DFT results

TiSiO4 in P21 by DFT (PBE) (remark: doubtful) => m_h* (harmonic average over directions) 1.783 m_e
Ba2TiSnO6 in P4/mmm, at 8 GPa by DFT (PBEsol) (remark: doubtful) => m_h* (harmonic average over directions) 1.062 m_e
Na5LiS6 in Amm2 by r2SCAN meta-GGA => m_h* (harmonic average over directions) 0.950 m_e
MoSe2, sheet by PBE+SOC => m_h* (harmonic average over directions) 0.601 m_e
In4Se3S in R3m, biaxial ε_∥ = -2.4%, (0001) plane by PBE+D3(BJ) => m_h* (harmonic average over directions) 0.194 m_e, average in-plane stress (tensile positive) -1.962 GPa
Al4PAs3 in Pc by DFT (PBE) => m_h* (harmonic average over directions) 0.255 m_e, relative energy vs. I-42m ordering 0.812 meV/atom
Pb2HfTiO6 in P4mm by DFT (PBE) => m_h* (harmonic average over directions) 0.561 m_e
LiSiNO in Pca21, -3.6% uniaxial strain along [010], other dimensions held by DFT (PBE) => m_h* (harmonic average over directions) 2.266 m_e, ΔE vs. the undeformed cell 7.217 meV/atom, applied uniaxial stress (σ > 0 for tension) -6.580 GPa
Sn2GeSiO8 in Cmm2 by DFT (PBE) => m_h* (harmonic average over directions) 1.635 m_e
Pb2SSe in Amm2 by rVV10 => m_h* (harmonic average over directions) 0.228 m_e
ZrMo2O8, sheet by r2SCAN meta-GGA (remark: doubtful) => m_h* (harmonic average over directions) 6.022 m_e
Ta2SbVO10 in Pm by DFT-LDA => m_h* (harmonic average over directions) 1.759 m_e
Ba4GaTaO8 in C2/m by RPBE => m_h* (harmonic average over directions) 3.448 m_e
marcasite-type RuAs2, +1.5% uniaxial strain parallel to [010] by r2SCAN meta-GGA => m_h* (harmonic average over directions) 0.285 m_e, ΔE vs. the undeformed cell 4.171 meV/atom, applied uniaxial stress (σ > 0 for tension) 5.231 GPa
Li2TaNbO6 in R3, under biaxial strain of +2.25% in the (10-10) plane, other dimensions fixed by DFT (PBEsol) (remark: doubtful) => m_h* (harmonic average over directions) 1.880 m_e
K2HF in P4/mmm, biaxial ε_∥ = +1%, (110) plane by DFT (PBEsol) => m_h* (harmonic average over directions) 1.199 m_e, ΔE vs. the undeformed cell 0.655 meV/atom, average in-plane stress (tensile positive) 0.504 GPa